amorphous InGaZnO4 with a low mass density of 5.24 g cm⁻³, H atom (neighbours Zn at 1.62 Å (which has 3 O), Zn at 1.76 Å (4 O); nearest O at 2.54 and 2.58 Å) at an O vacancy holding two H (charge 0; as two H on metals; the missing O was bonded to 2 In and 2 Zn; nearest metals In at 1.9 Å, In at 2.2 Å, Zn at 2.3 Å, Zn at 2.3 Å and Ga at 3.4 Å)
functional: LAK on r2SCAN geometries
remark: such values missed their lab check, which had only other elements; a learned potential made the glass
C_Q (e²qQ/h) of ²H: 0.052 MHz
quadrupolar asymmetry parameter η_Q: 0.61